- In17TaSb6S36 (Pm): HSEsol calculated energy band gap 0.57 eV
- LiZn2GaS4 (Pmn21): HSE06 calculated energy band gap 3.86 eV
- LiZn4AuSi4F30 (P1): HSE06 calculated energy band gap 3.58 eV
- niobium technetium oxide NbTcO6 (No. 113): HSE06 calculated energy band gap 2.57 eV
- zirconium telluride Zr2Te (No. 129): r²SCAN calculated energy band gap 0.00 eV
- HfK3Lu3NO7Rb (No. 31): HSE06 calculated energy band gap 4.17 eV
- zinc nickel oxide ZnNi4O8 (No. 166): HSE06 calculated energy band gap 1.57 eV
- Ca3ZnO4 (P63mc): HSE06 calculated energy band gap 3.47 eV
- samarium iron silicide SmFe2Si2 (No. 139), non-spin-polarized: r²SCAN (remark: 4f levels left out) calculated energy band gap 0.00 eV
- ordered RuGe0.75Si0.25 (No. 146): HSE06 calculated energy band gap 0.62 eV
- lutetium bismuth sulfide Lu3BiS6 (No. 12): HSE06 calculated energy band gap 2.54 eV
- stannite CuGaSe4Zn2: HSE06 calculated energy band gap 1.76 eV
- Hg2In30O48 (No. 1): HSE06 calculated energy band gap 1.74 eV
- KLi11Au6Sn6 intermetallic (No. 164): r2SCAN+rVV10 calculated energy band gap 0.00 eV
- GeInO3 (No. 162): G0W0 with spin-orbit coupling calculated energy band gap 3.51 eV
- HfO48Sr23Te7Th (No. 2): r2SCANh calculated energy band gap 3.85 eV